DFT results

Calculations on the (100) surface of KTi5Se8 (C2/m) (ending in Se over Ti) with r²SCAN yield an outward relaxation of surface Se atoms relative to the slab center of 0.04 Å.
Calculations on the (221) surface of Lu2Ni3B6 (Cmmm) (ending in 2 B over B) with r²SCAN yield an outward relaxation of surface B atoms relative to the slab center of -0.15 Å.
With r2SCAN+rVV10, we obtain for the monoclinic GeAsTe3(10-1) surface (P21/m) (top layer Te, then Te and Ge) an outward relaxation of surface Te atoms relative to the slab center of 0.03 Å.
Calculations on the cubic InNbRu2(100) surface (Fm-3m) (top layer half a plane of Ru, then NbIn) with r²SCAN yield an outward relaxation of surface Ru atoms relative to the slab center of -0.33 Å.
With r2SCAN+rVV10, we obtain for the rhombohedral SiAsSe3(10-17) surface (R-3) (top layer Se, then Se (out of SiSe), Si (out of SiSe), Se, As and Se) an outward relaxation of surface Se atoms relative to the slab center of -0.26 Å.
Calculations on the cubic InY3O(110) surface (Pm-3m) (top layer half a plane of Y, then YInO) with r²SCAN yield an outward relaxation of surface Y atoms relative to the slab center of -0.03 Å.
With r²SCAN, we obtain for the (011) surface of Cu2Si (Immm) (ending in Cu over Si) an outward relaxation of surface Cu atoms relative to the slab center of -0.26 Å.
Calculations on the trigonal ordered Mg0.125Zn0.875O(11-20) surface (P3m1) (top layer half a plane of Zn4O4, then MgZn3O4) with r²SCAN yield an outward relaxation of surface O atoms relative to the slab center of 0.01 Å and an outward relaxation of surface Zn atoms relative to the slab center of -0.22 Å.
Calculations on the cubic NiCo7Si16(100) surface (Fm-3m) (top layer half a plane of Co, then 8 Si) with r²SCAN yield an outward relaxation of surface Co atoms relative to the slab center of -0.18 Å.
With r²SCAN, we obtain for the monoclinic Ca3SiN3F(010) surface (C2/c) (top layer 2 Ca, then 2 N) an outward relaxation of surface Ca atoms relative to the slab center of -0.28 Å.
With r²SCAN, we obtain for the chalcopyrite BeSiAs2(001) surface (I-42d) (top layer half a plane of As, then BeSi) an outward relaxation of surface As atoms relative to the slab center of 0.06 Å.
With r²SCAN, we obtain for the hexagonal Li2O2(0001) surface (top layer half a plane of Li, then O) an outward relaxation of surface Li atoms relative to the slab center of -0.48 Å.
With r²SCAN, we obtain for the (001) surface of NaAuS4O14 (P21/c) (ending in O over O, S, O, O and O) an outward relaxation of surface O atoms relative to the slab center of 0.05 Å.
Calculations on the monoclinic Ga2SrSi2O8(102) surface (P21/c) (top layer GaO2, then Ga) with r²SCAN yield an outward relaxation of surface Ga atoms relative to the slab center of -0.57 Å.
With r2SCAN+rVV10, we obtain for the tetragonal MnCaSb2(101) surface (P4/nmm) (top layer Sb, then MnSb) an outward relaxation of surface Sb atoms relative to the slab center of 0.02 Å.
With r²SCAN, we obtain for the (0001) surface of BaPtAsO6 (P312) (ending in half a plane of Ba over 3 O) an outward relaxation of surface Ba atoms relative to the slab center of -0.44 Å.
With r2SCAN+U, we obtain for the monoclinic Mg3MnO8B2(100) surface (C2/m) (top layer O, then Mg, O and B) an outward relaxation of surface O atoms relative to the slab center of -0.05 Å.
With r²SCAN, we obtain for the Aurivillius-phase Ta2Bi2BaO9(101) surface (I4/mmm) (top layer half a plane of O, then TaO, O and O) an outward relaxation of surface O atoms relative to the slab center of 0.21 Å.
With r²SCAN, we obtain for the tetragonal PdLaSiN(001) surface (P4/nmm) (top layer N, then La) an outward relaxation of surface N atoms relative to the slab center of -0.02 Å.
With r²SCAN, we obtain for the orthorhombic AuMg4Ca(100) surface (Pmma) (top layer half a plane of Mg, then Mg and CaMgAu) an outward relaxation of surface Mg atoms relative to the slab center of -0.12 Å.
With r2SCAN+rVV10, we obtain for the (110) surface of CuHg2GaTe4 (I-42m) (ending in half a plane of Hg2Te2 over CuGaTe2) an outward relaxation of surface Hg atoms relative to the slab center of -0.78 Å and an outward relaxation of surface Te atoms relative to the slab center of 0.12 Å.
With r²SCAN, we obtain for the (010) surface of Sr2TmTaO6 (P21/c) (ending in O over O and SrO) an outward relaxation of surface O atoms relative to the slab center of -0.36 Å.
Calculations on the (011) surface of CoNi2 (Immm) (ending in Ni over Co) with r²SCAN yield an outward relaxation of surface Ni atoms relative to the slab center of -0.10 Å.
Calculations on the tetragonal Ir4LaB4(110) surface (P42/n) (top layer half a plane of La, then B) with r²SCAN yield an outward relaxation of surface La atoms relative to the slab center of -0.21 Å.